DFT results

Crystal  Space group  System  Functional  Remark  Result
ferroelectric orthorhombic hafnium oxide  -  N-H pair ($\mathrm{N_{O}}$–$\mathrm{H_{i}}$), charge -1, spin 1/2, on the O site with 3 Hf at a mean 2.10 Å, about C1 symmetry, nucleus: O with 1 H at 2.00 Å and 4 Hf at 2.12 to 2.24 Å, 2.21 Å from the atom with the most spin  DFT-HSE06  this charge is never the stable one; the electron may be partly the host's own  isotropic ¹⁷O hyperfine coupling a -12.2 MHz; axial ¹⁷O hyperfine coupling b (A∥ = a + 2b) -5.79 MHz; net spin on the atom (in its Voronoi cell) 0.086 electrons; net s spin on the atom (in its PAW sphere) 0.001 electrons; net p spin on the atom (in its PAW sphere) 0.019 electrons
α-alumina  -  Hf-vacancy pair ($\mathrm{Hf_{Al}}$–$\mathrm{V_{O}}$), charge -1, spin 1, about C1 symmetry, nucleus: O with 4 Al at 1.86 to 1.98 Å, 3.23 Å from the atom with the most spin  r2SCAN on HSE06 geometries  the ground state is unsure; in a test radical the isotropic part was over 25% off the all-electron value  isotropic ¹⁷O hyperfine coupling a -35.2 MHz; axial ¹⁷O hyperfine coupling b (A∥ = a + 2b) -2.92 MHz
ordered Hf$_{0.5}$Zr$_{0.5}$O$_2$  Pc, no. 7  Hf-site Ta ($\mathrm{Ta_{Hf}}$), polar orthorhombic phase, Hf and Zr in alternate (001) planes, charge -2, spin 1/2, about C1 symmetry, nucleus: O with 1 Hf at 2.06 Å, 2 Zr at 2.07 to 2.51 Å and 1 Ta at 2.10 Å, 2.1 Å from the atom with the most spin  PBEsol on HSE06 geometries  this charge is never the stable one  isotropic ¹⁷O hyperfine coupling a 0.18 MHz; axial ¹⁷O hyperfine coupling b (A∥ = a + 2b) -4.15 MHz; quadrupole coupling eQVzz/h of ¹⁷O -1.32 MHz; net spin on the atom (in its Voronoi cell) 0.051 electrons
baddeleyite (zirconia)  -  Zr-site Mo ($\mathrm{Mo_{Zr}}$), charge -1, spin 3/2, about C1 symmetry, nucleus: O with 2 Zr at 2.00 to 2.13 Å and 1 Mo at 2.03 Å, 2.03 Å from the atom with the most spin  PBEsol on HSE06 geometries  -  isotropic ¹⁷O hyperfine coupling a 1.58 MHz; axial ¹⁷O hyperfine coupling b (A∥ = a + 2b) 1.72 MHz; quadrupole coupling eQVzz/h of ¹⁷O -1.28 MHz; net spin on the atom (in its Voronoi cell) 0.097 electrons